Crystal & Symmetry & Case & Method & Largest lasting moment of a d shell in the paramagnet [μB] & Largest instantaneous moment of a d shell [μB] & Mass enhancement of the quasiparticles \\
\hline
CuSe & R3m, #160 & - & PBEsol+DMFT & 0.010 & 0.356 & 1.003 \\
CrMo$_3$ & Fm$\bar{3}$m, #225 & at 5 GPa & PBEsol+DMFT & 0.179 & 1.981 & 1.174 \\
CN$_2$V$_3$W & Imm2, #44 & - & PBEsol+DMFT & 0.268 & 1.791 & 1.310 \\
CuMg$_4$S$_5$ & Immm, #71 & - & PBEsol+DMFT & 0.018 & 0.313 & 1.002 \\